Calculated properties

TiRhGe (Pnma), no spin / DFT (r2SCAN) / computed band gap: 0.00 eV
CuTa3O8 (P2_1/c) / hybrid DFT (HSE06) / computed band gap: 2.26 eV
Cs3Sr2H7 (I4/mmm) / hybrid DFT (HSE06) / computed band gap: 3.81 eV
LaNiSb (P6_3/mmc) / HSE06 with spin-orbit coupling / computed band gap: 0.00 eV
Bi7VSb24Se48 (Cm) / hybrid DFT (HSE06) / computed band gap: 0.89 eV
In4Se (I4/m) / hybrid DFT (HSE06) / computed band gap: 0.00 eV
Cu7HgIn8Te16 (I-4) / HSEsol / computed band gap: 0.00 eV
Ba5SiO4Br6 (barium bromosilicate) (C2/c) / r²SCAN+rVV10 / computed band gap: 5.08 eV
K5ScO4 (Pmmn) / hybrid DFT (HSE06) / computed band gap: 3.68 eV
Al15Ge16O45(BO3) (P3) / DFT (r2SCAN) / computed band gap: 3.99 eV
Ca4MgN (Cmcm) / r²SCAN+rVV10 / computed band gap: 0.00 eV
YScSe2 (R3m) / r²SCANh / computed band gap: 0.00 eV
Mg3Hg12RuSe16 (Cm) / hybrid DFT (HSE06) / computed band gap: 0.00 eV
Mo6Fe7 mu phase / DFT (r2SCAN) / computed band gap: 0.00 eV
Zn3BeSe4 (I-42m) / DFT (r2SCAN) / computed band gap: 2.45 eV
Ti4ZnGa11 (P4mm) / DFT (r2SCAN) / computed band gap: 0.00 eV
MgBeSe2 (I-42d) / DD-r²SCANH with spin-orbit coupling / computed band gap: 4.18 eV
InGaTe3 (Cc) / hybrid DFT (HSE06) / computed band gap: 1.41 eV
La3BiO7 (Cmcm) / G0W0 with spin-orbit coupling / computed band gap: 3.09 eV
ordered Cd0.5Zn0.5SiAs2 (I-4) / DFT (r2SCAN) / computed band gap: 1.30 eV
Ca2Sn3O8 (C2/m) / DD-r²SCANH with spin-orbit coupling / computed band gap: 5.77 eV
MnW7S16 (P-6m2) / HSE06+D3 / computed band gap: 0.00 eV
Cd2MnTeO6 (P2_1/c) / hybrid DFT (HSE06) / computed band gap: 1.81 eV
InSbTe3 (P21/m) / hybrid DFT (HSE06) / computed band gap: 0.00 eV